Calculated properties

* Y2SbO2 in I4/mmm: LDA electronic density of states near the Fermi level (within about 0.2 eV) 0.129 states/eV per atom
* monoclinic Hf4Ta2Nb2SiGe3 in C2, monoclinic: r²SCAN ΔHf -0.68 eV/atom
* trigonal SrMg2As2 in P-3m1, trigonal: PBEsol average volume per atom 24.6 Å³/atom
* TiNiCuSi2 in I-4m2: HSE06 (remark: without LO-TO splitting) highest phonon wavenumber at q = 0 (without LO–TO splitting) 572 1/cm
* rhombohedral LaZnAuAg in R3m, rhombohedral: SevenNet-l3i5 (machine-learned potential) min. optical phonon freq. at Γ (imag. as negative) 63.30 1/cm
* rhombohedral Hf2NSe in R3m, rhombohedral: r²SCAN resistivity–mean free path product in the basal plane 11.43 10⁻¹⁶ Ω m², ρλ along the c-axis 9.195 10⁻¹⁶ Ω m²
* MgCu2O4 in I41/a: HSE06 calculated VBM–CBM gap 2.12 eV
* tetragonal YGaAs2 in P-4m2, tetragonal: PET-MAD-S 1.6 (machine-learned potential) average volume per atom 28.3 Å³/atom
* monoclinic In2BrCl in Pm, monoclinic: r²SCAN highest zone-center phonon frequency of the computed cell 130.5 1/cm, InCl–InBr mixing energy (Cmcm endmembers as reference) 6.892 meV per atom
* LiAgGa2S4 in I-42m, +2.4% biaxial strain in the (001) plane, other dimensions held: SevenNet-l3i5 (machine-learned potential) min. optical phonon freq. at Γ (imag. as negative) 61.04 1/cm
* Bi3GaO in Pm-3m: TPSS average volume per atom 24.5 Å³/atom
* tetragonal Rh4IrAl5 in P4/mmm, tetragonal: HSE06 (remark: doubtful: it includes the strain energy of another functional's geometry) ΔHf -1.32 eV/atom